First-principles data

At the HSE06 at r2SCAN's lattice level, the Y_Ge-H_i complex in hexagonal GeO2 (C1 geometry, q = 0) shows a d(H–O) at the defect (72-atom host supercell, 1 k-point) of 0.982 Å and a H···O separation between the defect's hydrogen atom and the nearest acceptor it points towards in the 72-site cell with a single k-point of 1.93 Å.

According to HSE06 at r2SCAN's lattice, the Sr_La-H_i complex in rhombohedral LaAlO3 (C1 geometry, q = 0) has a H–O bond length at the defect of 0.977 Å and a d(H···O) from the defect H to the closest acceptor it faces of 1.735 Å.